Simulation summary

According to DFT (r2SCAN), ZrTi2Pt2NiGe3 [P1] (P1 order with 56% unlike pairs) has a ΔEf of -0.92 eV/atom.

According to DFT (r2SCAN), LaCuO3 [R-3c] (+1% biaxial strain in the (0001) plane) has a lattice strain Δd/d0 of the (0001) planes of -0.828 %.

According to MVS, Cu3Al5 [No. 12] (at p = 8 GPa) has a DOS within ~0.2 eV of EF of 0.291 states/eV per atom.

According to BEEF-vdW, Mo2In2C [No. 194] ((0001) in-plane biaxial strain of +1%) has a DOS within ~0.2 eV of EF of 0.573 states/eV per atom, a strain energy Es of 2.656 meV atom⁻¹ and an average of the two in-plane principal stresses (tension taken as positive) of 2.439 GPa.

According to PET-OMat-S (machine-learned potential), CoNi2Cd [No. 123] has a ΔEf of 0.11 eV/atom.

At the r²SCAN+rVV10 level, IrTeBr [P3m1] shows a ΔEf of -0.42 eV/atom.

At the DFT (r2SCAN) level, SrRuAl2 [No. 63] shows a ΔEf of -0.39 eV/atom.

According to DFT-PBEsol, SiC [P-4m2] (-0.5% biaxial strain in the (001) plane) has a DOS within ~0.2 eV of EF of 0.232 states/eV per atom.

At the DFT (r2SCAN) level, FeCo8 [No. 139] (+2% [110] uniaxial strain) shows a net spin moment of 1.91 μB per atom.

At the vdW-DF3-opt1 level, Cu2HgGeSeTe3 [No. 8] (remark: doubtful: it includes the strain energy of another functional's geometry) shows a ΔEf of -0.08 eV/atom.

According to PET-OMat-S (machine-learned potential), RbScTe2 [No. 166] has a second-order elastic constant C44 of 18.51 GPa, a VRH Poisson's ratio of 0.248, a polycrystalline longitudinal elastic wave velocity vl of 3.376 km s⁻¹, a transverse sound velocity vt of the polycrystalline aggregate of 1.953 km s⁻¹ and a Debye temperature ΘD from the average sound velocity of 197.8 K.

At the DFT (r2SCAN) level, Ti3Si5Ge [No. 5] shows a bulk modulus B0 of 146 GPa.

According to MACE-MPA-0+D3(BJ) (machine-learned potential), B1 yttrium nitride ((110) in-plane biaxial strain of -0.8%) has a strain energy Es of 2.203 meV atom⁻¹ and an average of the two in-plane principal stresses (tension taken as positive) of -3.086 GPa.

According to SCAN, SnTe2 (tin ditelluride) [No. 186] has a DOS within ~0.2 eV of EF of 0.394 states/eV per atom.

At the DFT (r2SCAN) level, ordered Nb0.125Ta0.875 [No. 123] shows a crystal density of 15.60 g/cm³, a mean nearest-neighbor separation of 2.863 Å, a unit cell dimension a of 4.694 Å, a unit-cell parameter c of 6.571 Å and a mean bond length between the Nb site and its 8 nearest neighbours of 2.862 Å.

At the SOGGA level, NaAuTe2 [No. 12] ((001) in-plane biaxial strain of +1%) shows an atomic volume of 31.1 Å³/atom.